- Nb2Co3Rh3 (space group Fmmm): AM05 (remark: doubtful: it includes the strain energy of another functional's geometry) energy of mixing from NbRh3 and NbCo3 in the Pm-3m structure 32.43 meV/atom